With DFT (LDA), we obtain for a two-dimensional crystal of CrCl₃ (chromium(III) chloride) (#153) (2 layers thick) a VBM depth below vacuum of 6.5 eV.

Calculations on O substituting for N (site 1 of 5) in GaAl4N5 (R3m) (5% O) with DFT-PBEsol yield an a-axis length of 3.114 angstrom, a length of lattice vector c of 38.22 angstrom, a ⟨dNN⟩ (dopant site, 4-fold coordination) of 1.987 angstrom and a relative change in volume per atom of 0.336 %.

Calculations on the point defect Se_Mo× in NbMoSe₂S₂ (#156) (24-atom host supercell) with PBE+D3(BJ) yield an electronic DOS in a window of about ±0.4 eV centered on the Fermi energy of 0.527 states/eV per atom.

With MACE-MPA-0 (machine-learned potential), we obtain for the point defect Cu_Zn in ilmenite-type zinc metastannate (1 out of 8) a substitution energy E_sub of 2.3 eV.

With DFT (r2SCAN), we obtain for the (001) Ti₃CN₂ surface (#139) (d_slab = 12.7 Å) a vacuum work function of 2.9 eV.

Calculations on the point defect O_N in BN (boron nitride) (#36) (+1.6% biaxial strain in the (112̄0) plane, 1/16 doping) with TPSS yield a net spin magnetisation per cell of 1 μB and a max. atomic spin moment ms of 0.398 μB.

Calculations on the (112̄0) FePt₂Ni₄ surface (#166) (d_slab = 6.6 Å) with DFT-PBE yield a calculated band gap of 0.0 eV.

Calculations on Ti₃Ta₂NbC₆ (#12) with DFT-PBE yield an electronic DOS in a window of about ±0.4 eV centered on the Fermi energy of 0.313 states/eV per atom.

Calculations on a (110)-oriented surface of sphalerite (zinc sulphide) (d_slab = 9.5 Å) with PBEsol+U (remark: doubtful: it includes the strain energy of another functional's geometry) yield a surface formation energy of 0.6 J/m².

With DFT-PBEsol, we obtain for the (010) NbMn surface (#65) (d_slab = 13.4 Å) a surface formation energy of 2.3 J/m².

With PBE+D4, we obtain for AlIn₃P₂As₂ (#42) (remark: doubtful: it includes the strain energy of another functional's geometry) an E_f of -0.2 eV per atom.

With DFT (r2SCAN), we obtain for the (111) L12 Pt₃Fe surface (#221) (d_slab = 8.9 Å) (remark: not the ground state; doubtful: it includes the strain energy of another functional's geometry) a surface formation energy of 1.7 J/m².